Computed values

| Compound | Space group | System | Method | Near-Fermi-level density of states (DOS, window half-width ≈ 0.4 eV) [states/eV per atom] | Strain-induced change in total energy [meV/atom] | Applied uniaxial stress (σ > 0 for tension) [GPa] |
|---|---|---|---|---|---|---|
| monoclinic Hf2Zr3Ti2N7 | C2/m | -3% uniaxial deformation along [001] | GGA-PBEsol | 0.359 | 15.21 | -14.79 |